Simulation summary

Formula  System  Functional  Remark  Result
β-Si3N4(0001) with 6.0 OH and 6.0 NH per nm², carrying the product of O-H* + Mo(NtBu)2(NMe2)2 → O-Mo(NtBu)2(NMe2)* + HNMe2  reaction Mo(NtBu)2(NMe2)* + H2 → MoH(NtBu)(NHtBu)(NMe2)*, 1.50 nm² cell, gas at 10 Pa  transition-state theory on r²SCAN+rVV10  not checked against measurements; a lower path may exist; the precursor's own reaction is doubtful; the slab has a lower form; with estimated vibrations  log10 of the frequency factor for reaction of the adsorbed molecule in s⁻¹ at 250 °C 10.2; log10 of the rate constant from the adsorbed state in s⁻¹ at 250 °C -3.6
hydroxylated m-ZrO₂(1̄11) slab carrying 4.5 bridging OH per nm²  reaction O-H* + MoO2Cl2 → O-MoO2Cl* + HCl at a full inhibitor layer of butanethiol (bound by BuSH + OH* → C4H9S* + H2O; 3.0 per nm²), lateral cell area 1.33 nm², under 10 Pa of gas  transition-state theory on ωB97M-V//r²SCAN+rVV10  not checked against measurements; from a constrained structure, not a true saddle; the products lie above the transition state; with estimated vibrations  Arrhenius activation energy Ea with the adsorbed state as initial state, T = 400 °C 1.37 eV; log10 of the rate constant from the adsorbed state in s⁻¹ at 400 °C 2.9; log10 of the reaction probability at 400 °C -0.3
clean W(110) surface  reaction HfCp2Cl2 → C10H9Cl2Hf* + H* (by C-H scission; HfCp2Cl2 = dichlorobis(cyclopentadienyl)hafnium) at a full inhibitor layer of aniline (bound by aniline → C6H6N* + ½ H2; 2.7 per nm²), lateral cell area 1.48 nm², under 10 Pa of gas  transition-state theory on rev-vdW-DF2//r²SCAN+rVV10  not checked against measurements; with estimated vibrations  Arrhenius activation energy Ea with the adsorbed state as initial state, T = 250 °C 1.55 eV; log10 of the rate constant from the adsorbed state in s⁻¹ at 250 °C -2.9; lg(k_rev/s⁻¹), T = 250 °C 2.4; log10 of the reaction probability at 250 °C -14.1
amorphous Al₂O₃ with 7.2 OH/nm² after Ru(chd)(CO)₃ → Ru(chd)(CO)₂* + CO  reaction Ru(chd)(CO)2* + H2 → Ru(chd)(CO)2(H2) (which leaves the surface), lateral cell area 1.11 nm², under 10 Pa of gas  transition-state theory on rev-vdW-DF2//r²SCAN+rVV10  not checked against measurements; one patch of a glass that a learned potential made; the slab has a lower form  activation energy from the local Arrhenius slope for gaseous product desorption at 250 °C 0.56 eV; log10(k_des/s⁻¹) of the gaseous product at 250 °C 12.0
bare TiN(100) surface  MoO2Cl2 adsorbed on a full inhibitor layer of butylsilane (bound by SiH3(nBu) → SiC4H11* + ½ H2; 5.6 per nm²), less one molecule per cell,, 1.78 nm² supercell  optB88-vdW//r²SCAN+rVV10  not checked against measurements; it binds more strongly between the inhibitors  molecular adsorption energy (negative if bound) -0.61 eV
amorphous SiO2 with 4.1 OH per nm²  reaction [C4H12NSi]* + CoCp(CO)2 → [C4H12NSi]Co(C5H5)(CO)* + CO (CoCp(CO)2 = dicarbonyl(cyclopentadienyl)cobalt) at a full inhibitor layer of bis(dimethylamino)dimethylsilane (bound by SiMe2(NMe2)2 + H* → SiC4H12N* + C2H7N; 2.1 per nm²), 1.45 nm² cell  HSE06-D3(BJ)//r²SCAN+rVV10  not checked against measurements; its electronic state is in doubt; one patch of a glass that a learned potential made; the slab has a lower form  transition-state energy relative to the separated reactants 1.46 eV; reaction barrier from the adsorbed state 2.12 eV
H/Si₀.₅Ge₀.₅(100)-(2×1) (two H per dimer, one on each atom)  reaction Si-H* + SiH3Cl → Si-SiH3* + HCl, lateral cell area 1.22 nm², under 10 Pa of gas  transition-state theory on ωB97M-V//r²SCAN+rVV10  r2SCAN+rVV10 missed its lab check on sticking probabilities; one random arrangement of the alloy; with estimated vibrations  log10 of the site-normalized net reaction rate in s⁻¹ at 150 °C, with competing channels neglected -18.2; log10 of the site-normalized net reaction rate in s⁻¹ at 250 °C, with competing channels neglected -14.4; log10 of the site-normalized net reaction rate in s⁻¹ at 350 °C, with competing channels neglected -11.8; log10 of the site-normalized net reaction rate in s⁻¹ at 450 °C, with competing channels neglected -9.9
amorphous MoO3 with 4.1 OH per nm² (a model of molybdenum's native oxide), carrying the product of Ru(chd)(CO)3 → Ru(chd)(CO)2* + CO  reaction Ru(chd)(CO)2* + H2 → Ru(chd)(CO)2(H2) (which leaves the surface), 1.46 nm² cell, gas at 10 Pa  transition-state theory on rev-vdW-DF2//r²SCAN+rVV10  not checked against measurements; its electronic state is in doubt; one patch of a glass that a learned potential made; the precursor's own reaction is doubtful  activation energy from the local Arrhenius slope for gaseous product desorption at 250 °C 0.70 eV; log10(k_des/s⁻¹) of the gaseous product at 250 °C 10.0
a-HfO₂ with an OH site density of 6.7 sites/nm²  reaction O-H* + HfCp(OMe)3 → O-Hf(C5H5)(OMe)2* + MeOH (HfCp(OMe)3 = (cyclopentadienyl)trimethoxohafnium) at a full inhibitor layer of acetic acid (bound by AcOH + OH* → C2H3O2* + H2O; 6.7 per nm²), less one molecule per cell,, 1.19 nm² supercell  rev-vdW-DF2//r²SCAN+rVV10  not checked against measurements; a spectator ligand has slipped on or left its metal; one patch of a glass that a learned potential made; other bonds change too  ΔE_rxn (separated reactants → adsorbed products) -0.09 eV
pristine W-terminated WC(0001) surface  inhibitor layer of (dimethylamino)trimethylsilane (bound by SiMe3(NMe2) → SiC4H12N* + CH3*), 0.88 nm² supercell  RPBE//r²SCAN+rVV10  r2SCAN+rVV10 missed its lab check on layers' densities and losses; another form of the layer is likelier; sensitive to the site; this form may be reached only by further steps  saturation packing density, limited by available sites or by a loss of over 1.0 eV in energy gain relative to the first molecule 1.1 molecules per nm²
bare Ru(0001)  reaction [C4H9S]* + Ru(acac)2(CO)2 → [C4H9S]Ru(acac)2(CO)* + CO (Ru(acac)2(CO)2 = bis(acetylacetonato)dicarbonylruthenium) at a full inhibitor layer of butanethiol (bound by BuSH → C4H9S* + ½ H2; 5.7 per nm²), less one molecule per cell,, 1.57 nm² cell, gas at 10 Pa  transition-state theory on optB88-vdW//r²SCAN+rVV10  not checked against measurements; from a constrained structure, not a true saddle; with estimated vibrations  log10 of the rate constant from the adsorbed state in s⁻¹ at 250 °C -33.4
clean Cu(100) surface  MoCl5 adsorbed, 1.01 nm² supercell  transition-state theory on optB88-vdW//r²SCAN+rVV10  not checked against measurements  Arrhenius activation energy for molecular desorption (250 °C) 3.14 eV; log10[k_des,mol (s⁻¹)] at 150 °C -19.9; log10[k_des,mol (s⁻¹)] at 250 °C -12.7; log10[k_des,mol (s⁻¹)] at 350 °C -7.9; log10[k_des,mol (s⁻¹)] at 450 °C -4.4
H-terminated Si(100)-(2×1), one H per surface dimer atom  reaction Si-H* + Hf(OiPr)4 → Si-Hf(OiPr)3* + iPrOH (Hf(OiPr)4 = tetraisopropoxohafnium), 2.36 nm² supercell  HSE06-D3(BJ)//r²SCAN+rVV10  r2SCAN+rVV10 missed its lab check on barriers  reaction barrier from the adsorbed state 1.06 eV; transition-state energy relative to the separated reactants 0.12 eV
RuO₂/Ru(0001) with a disordered oxide layer carrying 3.8 OH per nm² (model native Ru oxide) vs a-SiO₂ (4.1 OH nm⁻²)  initial uptake of dicarbonyl(cyclopentadienyl)(ethyl)ruthenium with no inhibitor, precursor pressure of 10 Pa  transition-state theory on optB88-vdW//r²SCAN+rVV10 (no better than guessing on published processes)  r2SCAN+rVV10 missed its lab check on sticking probabilities; first steps on ideal surfaces, not a film's selectivity; one patch of a glass that a learned potential made; the limits are for a further step that takes 1 s or no time; the slab has a lower form; this approach missed its lab check on selectivity; uptake on SiO2 is rough  lower end of the estimated range of log10 of the oxidised Ru versus SiO₂ uptake-rate ratio at 250 °C -0.2; lower end of the estimated range of log10 of the oxidised Ru versus SiO₂ uptake-rate ratio at 350 °C -2.0; log10(rox-Ru/r_SiO₂) upper bound (250 °C) 2.9; log10(rox-Ru/r_SiO₂) upper bound (350 °C) 2.5
unpassivated (010)-oriented NiSi (Pnma axes, with b the smallest lattice constant)  MoO2Cl2 adsorbed on a full inhibitor layer of aniline (bound by aniline → C6H6N* + H*; 2.7 per nm²), lateral cell area 1.13 nm², under 10 Pa of gas  transition-state theory on rev-vdW-DF2//r²SCAN+rVV10  not checked against measurements; the slab has a lower form; with estimated vibrations  base-10 logarithm of the equilibrium fractional coverage of the intact adsorbate at 400 °C, without reactions 0.0
bare TaN(100), cubic phase, distorted  pentakis(dimethylamido)tantalum adsorbed on a full inhibitor layer of acetic acid (bound by AcOH → C2H3O2* + ½ H2; 5.2 per nm²), less one molecule per cell,, 1.54 nm² supercell  transition-state theory on rev-vdW-DF2//r²SCAN+rVV10  not checked against measurements; its electronic state is in doubt; the ideal slab's distortion is peculiar to this cell; with estimated vibrations  Arrhenius activation energy for molecular desorption (250 °C) 0.81 eV; log10[k_des,mol (s⁻¹)] at 150 °C 10.0; log10[k_des,mol (s⁻¹)] at 250 °C 11.8; log10[k_des,mol (s⁻¹)] at 350 °C 13.1
bare C54-TiSi₂(001) slab  reaction C4H7O* → C3H7* + CO* at a full inhibitor layer of butanal (bound by butanal → C4H7O* + H*; 3.8 per nm²), 1.57 nm² supercell  transition-state theory on rev-vdW-DF2//r²SCAN+rVV10  r2SCAN+rVV10 missed its lab check on layers' densities and losses; the products may lie far above their lowest places; the slab has a lower form; with estimated vibrations  lg(k_rev/s⁻¹), T = 250 °C 10.8
bare NiAl(110) surface  reaction Hf(NMe2)4 → Hf(NMe2)3* + NMe2* (Hf(NMe2)4 = tetrakis(dimethylamido)hafnium) at a full inhibitor layer of butanethiol (bound by BuSH → C4H9S* + ½ H2; 6.5 per nm²), less one molecule per cell,, 0.92 nm² supercell  r²SCAN+rVV10  a surface atom is drawn up, over an unknown barrier; an inhibitor lifts off the surface, over an unknown barrier; an unconfirmed saddle; includes a rearrangement of the surface; the inhibitors move aside, over an unknown barrier; the reference layer relaxed to a lower form  transition-state Hf–N distance (reacting atoms) 2.71 Å; transition-state N–Ni distance (reacting atoms) 1.81 Å
clean Mo(110) surface  reaction C8H17S* → C8H17* + S* at a full inhibitor layer of 1-octanethiol (bound by OctSH → C8H17S* + ½ H2; 5.9 per nm²), 1.54 nm² supercell  RPBE//r²SCAN+rVV10  r2SCAN+rVV10 missed its lab check on layers' densities and losses; the products may lie far above their lowest places  reaction energy to the adsorbed products 0.54 eV
a-Si₂N₂O with mixed termination (1.7 NH₂ + 3.4 OH + 3.4 NH per nm²)  tetrakis(dimethylamido)hafnium adsorbed on a full inhibitor layer of (dimethylamino)trimethylsilane (bound by SiMe3(NMe2) + H* → SiC3H9* + C2H7N; 2.5 per nm²), less one molecule per cell,, 1.18 nm² supercell  ωB97M-V//r²SCAN+rVV10  not checked against measurements; one patch of a glass that a learned potential made; the slab has a lower form  molecular adsorption energy (negative if bound) -0.94 eV